cubic LuMgCo4 [#216]; DFT-r2SCAN; largest atomic moment: 1.74 μB; magnetisation: 0.79 T; size of the spin polarisation at Fermi level: 64 %; lead of parallel spins over the best other order: 76 meV per magnetic atom
tetragonal VMo3Si8 [#123]; DFT-r2SCAN; largest atomic moment: 0.15 μB; magnetisation: 0.02 T; size of the spin polarisation at Fermi level: 3 %; lead of parallel spins over the best other order: 0.0 meV per magnetic atom